Computed values

* RhSi (P21/c), r2SCAN structure, axes a < b < c: r2SCAN with spin–orbit coupling + Boltzmann transport with a constant relaxation time (remark: the same calculation in r2SCAN missed its lab check on Hall coefficients for a constant mean free path) 295 K ordinary Hall coeff. (low field, avg. over directions, − for electrons, + for holes) 18.9 ×10⁻¹⁰ m³/C
* TaRuB (Pmma), r2SCAN structure, axes b < c < a: LAK + Boltzmann transport with a constant mean free path (remark: the same calculation in r2SCAN missed its lab check; a component's sign depends on the scattering that is assumed; so anisotropic that a polycrystal's value can lie far from the mean) low-field ordinary Hall constant at 295 K for a field applied along the a direction (positive if hole-like) -1.57 ×10⁻¹⁰ m³/C, normal Hall coefficient at 295 K (low field along b, negative for n-type conduction) -5.46 ×10⁻¹⁰ m³/C, ordinary Hall coefficient R0 in the low-field limit (T = 295 K, H ∥ c, negative for electrons) -2.93 ×10⁻¹⁰ m³/C, 295 K ordinary Hall coeff. (low field, avg. over directions, − for electrons, + for holes) -3.32 ×10⁻¹⁰ m³/C
* V2IrB2 (Pnnm), r2SCAN structure, axes c < a < b: LAK + Boltzmann transport with a constant relaxation time (remark: the same calculation in r2SCAN missed its lab check on Hall coefficients for a constant mean free path; a component's sign depends on the scattering that is assumed; so anisotropic that a polycrystal's value can lie far from the mean) low-field ordinary Hall constant at 295 K for a field applied along the a direction (positive if hole-like) -2.36 ×10⁻¹⁰ m³/C, normal Hall coefficient at 295 K (low field along b, negative for n-type conduction) -0.432 ×10⁻¹⁰ m³/C, ordinary Hall coefficient R0 in the low-field limit (T = 295 K, H ∥ c, negative for electrons) -1.11 ×10⁻¹⁰ m³/C, 295 K ordinary Hall coeff. (low field, avg. over directions, − for electrons, + for holes) -1.30 ×10⁻¹⁰ m³/C
* ReAl12 (Im-3), r2SCAN structure: r2SCAN with spin–orbit coupling + Boltzmann transport with a constant relaxation time (remark: the same calculation in r2SCAN missed its lab check on Hall coefficients for a constant mean free path) low-field Hall coefficient R0 at T = 295 K 8.53 ×10⁻¹⁰ m³/C